We ran RPBE + defect scattering theory on the point defect Al<sub>Si</sub> in hexagonal NbSi<sub>2</sub> (P6<sub>2</sub>22) (remark: not checked against measurements) and found that its orientationally averaged specific residual resistivity (dilute limit) is 5.92 μΩ cm per at.%.

We ran r2SCAN on a Ga atom (with a share of the trapped electrons; neighbours O at 1.86, 1.89 and 1.92 Å; nearest metal Zn at 2.69 Å; 1.62 Å from the defect) at an O vacancy (charge 0; the missing O was bonded to 1 Ga and 3 Zn; nearest metals Ga at 1.6 Å, Zn at 1.8 Å, Zn at 1.8 Å, Zn at 3.1 Å and Ga at 3.4 Å) in a-InGaZnO<sub>4</sub> cooled at a rate of 3 × 10¹² K/s (remark: such values missed their lab check; a learned potential made the glass; the sign means little, as η is near 1) and found that its gallium-71 quadrupolar coupling C_Q is -15.2 MHz and its electric-field-gradient (EFG) asymmetry η is 0.93.

When an I atom (bonded to Hf) of intact adsorbed HfI4 on Ru(0001), with a quarter layer of O in hcp hollows (2×2) (coverage 0.99 per nm²) is calculated with RPBE ΔSCF on r2SCAN+rVV10 geometries (remark: not checked against measurements; partly dissociated, with a bond stretched by over 18%; a bond of the surface opens), the I 3d5/2 XPS chemical shift referenced to I bonded to Hf in the free HfI<sub>4</sub> molecule after addition of the adsorbate-free surface's work function is -1.94 eV.

When monoclinic (P21/c) Hf0.5Zr0.5O2 with Te on 6.25% of the cation sites (stress-free, one quasi-random Hf15Zr15Te2O64 cell) is calculated with HSE06 (remark: not checked against measurements), the theoretical band gap E<sub>g</sub> (counting any defect levels) is 4.51 eV.

When polar orthorhombic (Pca21) ZrO2 with Ti on 6.25% of the cation sites ((111) film at -2% biaxial strain, one quasi-random Zr30Ti2O64 cell, uniform polarization reversal with the polar and spacer layers swapping roles) is calculated with PBEsol (remark: not checked against measurements), the energy barrier to polarisation reversal, ΔE<sub>b</sub> is 31.9 meV per formula unit, the energy offset of the reversed-polarization state from the starting state, without dopant migration is 0.0 meV per formula unit and the half of the polarisation reversal 2P_s along the c-axis is 59.7 μC/cm².

When cubic ScRu<sub>3</sub>C (Pm-3m) ((001) top surface, current along [100], single crystal with fully diffuse surfaces) is calculated with r2SCAN + a Boltzmann size-effect model (remark: not checked against measurements; its bulk resistivity comes from a calculation that missed its lab check), the resistivity at 295 K for a film thickness of 5 nm is 31.0 μΩ·cm, the resistivity at 295 K for a film thickness of 10 nm is 22.0 μΩ·cm and the resistivity at 295 K for a film thickness of 20 nm is 17.2 μΩ·cm.

We ran r2SCAN with semicore states on an O atom (bonded to 3 In and 1 Zn at 2.08 to 2.37 Å) in amorphous InGaZnO_x (In/Ga/Zn molar ratio 4/2/3) (defect-free, quenched sample 2) (remark: such values missed their lab check; a learned potential made the glass) and found that its oxygen-17 quadrupolar coupling C_Q is 3.40 MHz.

When the gas-phase dissociation BOBr⁻ → BO + Br⁻ is calculated with ωB97M-V//ωB97X-D3(BJ) (remark: not checked against measurements), the dissociation energy (T = 0 K) is 1.56 eV.